Relaxed structures from a DFT study of P on B's site at the B core of the 30° Shockley partial in BP (F-43m)

They can include metastable forms and reference structures, such as a clean host or a free molecule. Learned potentials proposed many of the starting structures, and made any amorphous part.

The defect in the dipole's cell (B287P289), relaxed in r2SCAN:
576
Lattice="17.1489 -15.7539 0.7958 16.2748 15.7539 -0.6512 0 0 12.8304" pbc="T T T"
B 10.003 5.547 -0.211
P 10.004 7.535 -0.242
B 11.877 8.183 -0.153
B 22.991 8.186 -0.2
P 13.765 4.906 -0.101
P 19.326 4.909 -0.083
B 15.618 5.56 -0.082
B 21.163 5.571 -0.126
P 15.604 7.523 -0.096
P 21.151 7.525 -0.137
B 17.458 8.176 -0.092
P 17.467 10.139 -0.071
P 11.896 10.157 -0.133
B 13.77 10.803 -0.078
B 19.317 10.79 -0.089
P 17.531 2.288 -0.01
B 13.812 2.942 -0.046
B 19.363 2.948 -0.035
P 13.823 12.77 -0.014
P 19.345 12.753 -0.037
B 15.695 13.429 0.008
P 10.334 -0.371 0.148
P 15.784 -0.335 0.091
B 12.125 0.312 0.079
B 17.61 0.324 0.074
B 10.369 -2.347 0.245
B 21.455 -2.286 0.23
P 23.416 -5.555 0.373
B 8.579 -5.029 0.377
P 8.582 -3.116 0.374
P 25.288 -2.872 0.424
P 6.72 -5.631 0.466
B 25.288 -4.873 0.463
B 4.909 -2.349 0.572
B 27.207 -2.259 0.725
P 4.964 -0.354 0.704
B 3.183 0.331 0.784
P 32.979 -0.337 0.922
B 31.167 0.338 0.968
P 3.37 2.309 0.956
B 5.269 2.95 1.033
P 27.363 -0.288 1.08
P 5.308 4.921 1.105
B 27.597 3.022 1.221
P 27.619 4.964 1.251
B 7.19 5.55 1.26
B 9.07 8.208 1.33
P 9.143 2.239 1.43
P 25.764 2.389 1.41
P 10.96 4.898 1.426
B 23.924 5.605 1.372
P 23.92 7.547 1.376
B 11 2.927 1.492
B 22.119 2.969 1.514
P 16.552 4.905 1.532
P 22.092 4.927 1.467
B 12.821 5.558 1.483
B 18.397 5.561 1.52
P 12.812 7.528 1.465
P 18.382 7.52 1.508
B 14.675 8.179 1.504
B 20.227 8.174 1.478
P 14.691 10.146 1.526
P 20.231 10.128 1.495
B 16.552 10.8 1.543
P 7.675 -0.545 1.601
P 14.754 2.285 1.584
P 20.294 2.294 1.573
B 16.595 2.942 1.581
P 16.596 12.765 1.6
B 18.452 13.424 1.593
P 14.977 -13.432 1.747
B 16.832 -12.77 1.742
P 13.021 -0.345 1.716
P 18.542 -0.332 1.692
P 24.053 -0.279 1.687
B 9.384 0.289 1.719
B 14.849 0.322 1.687
B 20.356 0.33 1.669
P 16.873 -10.807 1.804
B 18.733 -10.154 1.824
B 13.187 -10.141 1.849
B 15.036 -7.532 1.844
P 15.02 -5.572 1.836
B 16.864 -4.916 1.829
P 16.817 -2.954 1.784
B 13.112 -2.309 1.794
B 18.656 -2.295 1.785
P 13.191 -8.187 1.87
P 18.747 -8.188 1.851
B 20.61 -7.537 1.895
P 20.6 -5.566 1.88
B 11.32 -4.942 1.888
B 22.46 -4.905 1.941
P 11.289 -2.983 1.851
P 22.421 -2.934 1.876
B 24.274 -2.237 1.934
P 24.354 -8.213 2.035
B 9.496 -7.567 1.965
P 9.491 -5.624 1.973
B 7.651 -2.44 1.966
B 25.75 0.531 1.973
P 26.232 -5.556 2.104
B 5.798 -4.983 2.093
P 5.813 -3.038 2.127
B 28.115 -4.926 2.252
P 28.156 -2.953 2.317
B 6.032 0.293 2.281
B 30.059 -2.315 2.389
P 2.277 -0.343 2.37
B 0.463 0.332 2.413
P 30.25 -0.335 2.549
B 28.47 0.339 2.621
P 6.218 2.258 2.629
P 28.517 2.332 2.766
B 8.134 2.867 2.943
P 8.134 4.868 2.907
B 26.697 5.615 2.876
B 24.831 3.115 2.972
P 24.836 5.015 2.967
B 10.005 5.546 2.996
P 10.004 7.536 2.965
B 22.997 8.182 3.007
P 11.956 2.273 3.144
P 23.045 2.335 3.115
P 13.763 4.904 3.107
P 19.329 4.91 3.124
B 15.617 5.559 3.126
B 21.168 5.574 3.081
P 15.605 7.524 3.112
P 21.153 7.527 3.07
B 11.875 8.187 3.054
B 17.459 8.178 3.115
P 17.471 10.141 3.135
P 11.892 10.164 3.072
B 13.767 10.806 3.131
B 19.323 10.794 3.117
B 23.076 0.356 3.232
P 17.535 2.288 3.198
B 13.806 2.938 3.164
B 19.369 2.95 3.172
P 13.815 12.773 3.193
P 19.361 12.757 3.167
B 15.687 13.43 3.218
P 17.736 -13.437 3.334
P 15.791 -0.334 3.3
P 21.287 -0.317 3.291
B 12.065 0.311 3.309
B 17.615 0.324 3.283
B 14.078 -12.761 3.376
B 19.607 -12.776 3.362
P 14.105 -10.8 3.432
P 19.655 -10.81 3.429
B 15.955 -10.148 3.417
P 15.963 -8.185 3.443
P 17.801 -5.569 3.441
B 14.09 -4.921 3.441
P 14.048 -2.961 3.399
P 19.606 -2.95 3.411
B 15.879 -2.298 3.377
B 21.451 -2.28 3.434
P 10.232 -0.376 3.378
B 21.529 -10.166 3.492
P 10.427 -8.201 3.544
P 21.547 -8.191 3.514
B 12.266 -7.538 3.485
B 17.816 -7.532 3.451
P 12.254 -5.585 3.48
B 19.653 -4.914 3.464
B 10.353 -2.333 3.457
B 23.418 -7.539 3.606
P 23.42 -5.551 3.576
B 8.554 -4.965 3.59
P 8.542 -3.004 3.59
P 25.301 -2.873 3.615
P 6.717 -5.624 3.674
B 25.293 -4.871 3.66
B 4.941 -2.351 3.776
B 27.235 -2.267 3.913
P 5.083 -0.373 3.886
B 25.797 0.53 3.872
B 3.256 0.322 3.963
P 32.956 -0.337 4.145
P 27.481 -0.299 4.17
B 31.139 0.336 4.187
P 3.383 2.303 4.155
B 5.276 2.942 4.229
P 5.313 4.918 4.307
B 27.616 3.031 4.394
P 27.627 4.969 4.448
P 25.793 2.392 4.464
B 7.192 5.55 4.465
B 9.069 8.213 4.536
P 9.119 2.228 4.648
P 10.954 4.894 4.635
B 23.925 5.616 4.597
P 23.92 7.553 4.599
B 10.987 2.919 4.702
B 22.125 2.977 4.721
P 16.553 4.906 4.739
P 22.095 4.933 4.678
B 12.818 5.556 4.691
B 18.398 5.563 4.727
P 12.811 7.527 4.671
P 18.381 7.521 4.715
B 14.675 8.178 4.711
B 20.226 8.174 4.686
P 14.692 10.145 4.731
P 20.227 10.126 4.705
B 16.554 10.799 4.748
P 24.173 -0.267 4.77
P 14.757 2.286 4.789
P 20.302 2.301 4.783
B 16.598 2.944 4.788
P 16.601 12.764 4.801
B 18.458 13.424 4.793
P 13.036 -0.344 4.908
P 18.554 -0.329 4.904
B 14.855 0.322 4.884
B 20.376 0.336 4.879
P 14.973 -13.433 4.957
B 16.829 -12.77 4.952
P 16.872 -10.806 5.012
B 18.732 -10.152 5.033
P 15.021 -5.571 5.045
B 16.865 -4.914 5.037
P 16.818 -2.952 4.993
B 13.114 -2.308 4.997
B 18.659 -2.293 4.993
B 9.278 0.278 4.989
B 13.192 -10.137 5.052
P 13.194 -8.184 5.077
P 18.748 -8.184 5.059
B 15.038 -7.53 5.052
B 20.612 -7.532 5.102
P 20.604 -5.56 5.087
B 11.322 -4.941 5.089
B 22.468 -4.894 5.145
P 11.292 -2.982 5.051
P 22.437 -2.918 5.077
B 24.304 -2.222 5.12
P 24.354 -8.211 5.241
B 9.497 -7.565 5.161
P 9.493 -5.625 5.162
P 26.23 -5.548 5.311
B 5.793 -4.987 5.305
B 7.625 -2.432 5.261
P 5.8 -3.046 5.352
B 28.112 -4.92 5.462
P 28.151 -2.944 5.527
B 30.048 -2.31 5.601
P 2.304 -0.343 5.553
B 0.491 0.332 5.598
B 5.917 0.312 5.552
P 7.616 -0.54 5.664
P 30.182 -0.326 5.772
B 28.348 0.364 5.834
P 6.193 2.271 5.851
P 28.486 2.34 5.967
P 8.128 4.873 6.117
B 26.705 5.608 6.078
B 8.123 2.876 6.156
B 24.888 2.984 6.151
P 24.867 4.948 6.161
B 10.003 5.549 6.204
P 10.004 7.539 6.172
B 22.991 8.189 6.215
P 11.966 2.275 6.347
P 23.07 2.327 6.311
P 13.765 4.907 6.314
P 19.328 4.913 6.331
B 15.619 5.561 6.334
B 21.165 5.577 6.287
P 15.605 7.525 6.319
P 21.151 7.528 6.277
B 11.877 8.186 6.259
B 17.458 8.177 6.323
P 17.467 10.14 6.344
P 11.896 10.16 6.275
B 13.771 10.805 6.334
B 19.317 10.79 6.326
B 23.202 0.375 6.393
P 17.536 2.29 6.404
B 13.812 2.943 6.37
B 19.37 2.954 6.378
P 13.825 12.771 6.392
P 19.345 12.753 6.377
B 15.698 13.43 6.419
P 17.746 -13.437 6.535
P 15.787 -0.333 6.507
P 21.359 -0.312 6.474
B 12.123 0.312 6.496
B 17.615 0.326 6.488
B 14.065 -12.765 6.581
B 19.615 -12.777 6.564
P 14.101 -10.802 6.638
P 19.659 -10.811 6.633
B 15.953 -10.149 6.625
P 17.805 -5.565 6.648
B 14.088 -4.92 6.649
P 14.045 -2.959 6.608
P 19.616 -2.943 6.617
B 15.878 -2.297 6.584
B 21.468 -2.274 6.638
P 10.333 -0.369 6.565
B 21.531 -10.168 6.697
P 15.964 -8.185 6.65
P 21.549 -8.19 6.72
B 12.265 -7.538 6.693
B 17.817 -7.53 6.658
P 12.25 -5.583 6.688
B 19.659 -4.909 6.671
B 10.368 -2.346 6.661
P 10.423 -8.198 6.75
B 23.419 -7.536 6.813
P 23.42 -5.546 6.784
B 8.579 -5.028 6.792
P 8.581 -3.116 6.79
P 25.294 -2.86 6.828
P 6.719 -5.629 6.882
B 25.291 -4.863 6.872
B 4.908 -2.349 6.986
B 27.217 -2.262 7.131
P 4.961 -0.354 7.118
B 3.181 0.332 7.198
P 32.985 -0.337 7.327
P 27.411 -0.293 7.447
B 31.177 0.338 7.358
P 3.369 2.31 7.371
B 5.268 2.952 7.448
P 5.308 4.923 7.519
B 27.614 3.025 7.62
P 27.627 4.969 7.659
B 7.189 5.553 7.674
B 9.069 8.214 7.745
P 9.144 2.239 7.848
P 25.776 2.429 7.779
P 10.96 4.901 7.841
B 23.928 5.609 7.778
P 23.922 7.55 7.791
B 11 2.929 7.907
B 22.132 2.978 7.917
P 16.554 4.907 7.947
P 22.097 4.932 7.877
B 12.821 5.561 7.898
B 18.399 5.563 7.935
P 12.812 7.531 7.88
P 18.382 7.521 7.923
B 14.675 8.181 7.919
B 20.228 8.174 7.894
P 14.69 10.148 7.941
P 20.231 10.128 7.911
P 7.676 -0.541 8.016
P 14.757 2.286 7.998
P 20.308 2.303 7.982
B 16.599 2.945 7.996
B 16.551 10.8 7.958
P 16.596 12.766 8.013
B 18.452 13.424 8.008
P 13.024 -0.344 8.132
P 18.568 -0.327 8.097
P 24.056 -0.278 8.058
B 9.384 0.29 8.135
B 14.853 0.323 8.101
B 20.398 0.342 8.066
P 14.983 -13.431 8.153
B 16.835 -12.769 8.154
P 16.875 -10.805 8.217
B 18.735 -10.152 8.239
B 16.867 -4.913 8.243
P 16.823 -2.95 8.198
B 13.112 -2.308 8.209
B 18.666 -2.291 8.198
B 25.784 0.545 8.184
B 13.193 -10.138 8.26
P 13.194 -8.184 8.283
P 18.749 -8.185 8.266
B 15.039 -7.53 8.259
B 20.612 -7.533 8.309
P 15.023 -5.57 8.251
P 20.604 -5.561 8.295
B 11.321 -4.94 8.302
P 11.289 -2.981 8.267
P 22.431 -2.924 8.292
B 24.29 -2.23 8.349
B 9.497 -7.565 8.379
P 9.491 -5.622 8.389
B 22.467 -4.896 8.356
B 7.65 -2.438 8.381
P 24.354 -8.208 8.45
P 26.232 -5.546 8.52
B 5.799 -4.983 8.509
P 5.813 -3.038 8.542
B 28.12 -4.93 8.664
P 28.169 -2.963 8.721
B 6.03 0.294 8.694
B 30.069 -2.317 8.798
P 2.274 -0.342 8.785
B 0.459 0.333 8.826
P 30.284 -0.336 8.942
B 28.51 0.349 8.997
P 6.217 2.259 9.044
P 28.531 2.338 9.17
P 8.133 4.871 9.321
B 26.702 5.614 9.287
B 8.133 2.868 9.359
B 24.829 3.112 9.364
P 24.839 5.02 9.375
B 10.005 5.549 9.411
P 10.004 7.538 9.381
B 22.998 8.18 9.423
P 23.041 2.345 9.53
P 13.764 4.906 9.522
P 19.331 4.91 9.538
B 15.618 5.56 9.541
B 21.17 5.57 9.495
P 15.604 7.524 9.527
P 21.154 7.525 9.486
B 11.875 8.187 9.469
B 17.459 8.177 9.53
P 11.893 10.163 9.489
B 13.767 10.806 9.547
B 19.323 10.793 9.533
B 23.089 0.37 9.641
P 11.957 2.275 9.558
P 17.541 2.29 9.61
B 13.808 2.94 9.579
B 19.375 2.951 9.584
P 17.47 10.141 9.55
P 13.816 12.773 9.61
P 19.361 12.757 9.582
B 15.688 13.43 9.634
P 17.735 -13.437 9.748
P 15.802 -0.332 9.71
P 21.298 -0.312 9.704
B 12.068 0.312 9.722
B 17.632 0.327 9.692
B 14.09 -12.758 9.784
B 19.606 -12.775 9.777
P 14.11 -10.798 9.844
P 19.655 -10.809 9.844
B 15.958 -10.146 9.832
P 14.05 -2.96 9.814
P 19.612 -2.946 9.827
B 15.883 -2.297 9.79
P 10.236 -0.375 9.793
B 21.529 -10.164 9.907
P 15.965 -8.184 9.858
P 21.548 -8.188 9.929
B 12.268 -7.538 9.9
B 17.818 -7.531 9.866
P 12.255 -5.584 9.894
P 17.804 -5.566 9.856
B 14.091 -4.92 9.855
B 19.657 -4.912 9.88
B 10.353 -2.332 9.872
B 21.462 -2.275 9.853
P 10.428 -8.2 9.958
B 23.42 -7.534 10.022
P 23.421 -5.544 9.995
B 8.554 -4.963 10.006
P 8.541 -3.001 10.006
P 25.303 -2.854 10.039
P 6.717 -5.625 10.091
B 25.299 -4.861 10.085
B 4.941 -2.351 10.192
P 25.808 0.448 10.191
B 27.266 -2.305 10.331
P 5.082 -0.372 10.301
B 3.253 0.322 10.378
P 27.687 -0.37 10.59
P 32.955 -0.336 10.562
B 31.136 0.337 10.606
P 3.382 2.304 10.571
B 5.275 2.943 10.645
P 5.312 4.918 10.722
B 27.642 3.031 10.808
P 25.794 2.495 10.904
P 27.632 4.976 10.863
B 7.192 5.551 10.88
P 10.954 4.895 11.05
B 23.926 5.604 11.014
P 23.921 7.547 11.015
B 9.069 8.21 10.954
P 9.118 2.23 11.062
B 10.987 2.92 11.116
B 22.119 2.968 11.143
P 22.093 4.926 11.096
B 12.819 5.556 11.106
B 18.398 5.56 11.142
P 12.811 7.527 11.087
P 18.381 7.519 11.13
B 14.675 8.178 11.126
B 20.226 8.172 11.101
P 14.692 10.145 11.148
P 20.228 10.125 11.12
P 14.759 2.286 11.202
P 20.296 2.298 11.2
B 16.6 2.944 11.201
P 16.553 4.906 11.153
B 16.554 10.799 11.164
P 16.599 12.764 11.218
B 18.457 13.424 11.21
P 13.04 -0.343 11.32
P 18.555 -0.329 11.318
P 23.982 -0.322 11.305
B 14.861 0.323 11.295
B 20.376 0.336 11.298
P 14.971 -13.432 11.373
B 16.828 -12.77 11.369
P 16.871 -10.806 11.428
B 18.731 -10.153 11.448
P 16.819 -2.952 11.408
B 13.116 -2.308 11.41
B 18.661 -2.293 11.409
B 9.278 0.278 11.4
B 13.198 -10.137 11.467
P 13.194 -8.183 11.492
P 18.747 -8.186 11.474
B 15.039 -7.53 11.467
B 20.61 -7.534 11.517
P 15.021 -5.57 11.46
P 20.601 -5.565 11.505
B 11.322 -4.942 11.504
B 16.866 -4.915 11.452
P 11.294 -2.983 11.466
P 22.43 -2.932 11.499
B 9.497 -7.568 11.576
P 9.492 -5.625 11.577
B 22.464 -4.907 11.569
B 24.295 -2.244 11.563
P 24.354 -8.211 11.658
P 26.229 -5.552 11.733
B 5.794 -4.987 11.721
B 7.626 -2.431 11.678
P 5.8 -3.045 11.768
B 28.113 -4.931 11.884
P 28.156 -2.961 11.963
B 30.049 -2.314 12.023
P 2.302 -0.343 11.971
B 0.485 0.333 12.018
B 5.918 0.312 11.966
P 7.619 -0.536 12.079
P 30.189 -0.327 12.208
B 28.353 0.371 12.307
P 6.193 2.271 12.266
P 28.483 2.344 12.4
P 8.129 4.872 12.532
B 26.701 5.601 12.498
B 8.123 2.876 12.571
B 24.868 2.953 12.61
P 24.863 4.936 12.586
P 23.044 2.308 12.743
P 11.966 2.274 12.761
P 21.305 -0.325 12.923
B 23.114 0.357 12.894
P 17.742 -13.437 12.953
B 14.064 -12.765 13.001
B 19.613 -12.778 12.98
P 19.658 -10.812 13.049
B 15.952 -10.15 13.042
P 14.044 -2.96 13.022
P 19.608 -2.95 13.035
B 15.877 -2.298 12.999
P 14.1 -10.802 13.057
B 21.53 -10.17 13.113
P 15.962 -8.187 13.067
P 21.548 -8.193 13.136
B 12.264 -7.541 13.109
B 17.815 -7.533 13.074
P 12.248 -5.585 13.103
P 17.801 -5.569 13.064
B 14.087 -4.922 13.063
B 19.654 -4.915 13.088
P 10.42 -8.201 13.166
B 23.418 -7.541 13.23
